[MS1] Y6GaTe5 [#12]: computed band gap = 0.00 eV
[HSE06 hybrid DFT] SrGaAlS4 [P4/nbm]: computed band gap = 3.72 eV
[DFT (PBEsol)] Ti3CoZn2 [#123]: computed band gap = 0.00 eV
[HSE06 hybrid DFT] NbMoCo2Si2 [#31]: computed band gap = 0.00 eV
[DFT-LDA] Sc2ZrNiCu2Ga3 [Amm2]: computed band gap = 0.00 eV
[r2SCAN meta-GGA] Pt4Cu [#87]: computed band gap = 0.00 eV
[HSE06 hybrid DFT] Zr2TiIr2RhIn3 [#38]: computed band gap = 0.00 eV
[HSE06 hybrid DFT] La3Y2, (10-11) thin film, thickness ≈ 9 Å, indexed as {733} in the underlying cubic cell, Lu substituted for the outermost Y: computed band gap = 0.00 eV
[DFT (PBEsol)] CaMn2NP, (100) thin film, roughly 7 angstroms thick, using the ordered phase's crystallographic axes, outermost manganese atoms replaced by nickel: computed band gap = 0.00 eV
[HSE06 hybrid DFT] AuTlBr4 [#12], nanosheet, 3 ML: computed band gap = 1.57 eV
[r2SCAN+D3(BJ)-ATM] Zr2N2O [#12]: computed band gap = 2.04 eV
[HSE12] YMn2Si2 [I4/mmm]: computed band gap = 0.00 eV